LAK ΔSCF on r²SCAN geometries gives an O atom (neighbours Ga at 1.84 Å (which has 4 O), Zn at 2.02 Å (4 O), In at 2.09 Å (6 O)) in low-density a-InGaZnO4 model with ρ = 4.75 g·cm⁻³ (defect-free, melt-quenched sample 3) (remark: not checked against measurements; a learned potential made the glass) a core-level O 1s binding-energy shift (relative to its element's mean in the defect-free film) of -0.20 eV.